Simulation summary

crystal & symmetry & case & theory & substitution energy E_sub [eV] \\
\hline
NaTlO2 & I41/amd & Mg substituting for Na, 1 in 8 & GGA-PBEsol & -1.8 \\